crystal & space group & case & method & frequency below which heat is carried (50%) [cm-1] & frequency below which heat is carried (90%) [cm-1] \\
\hline
GaAl2CrS6 & C2/c & at 300 K & r²SCAN & 53 & 124 \\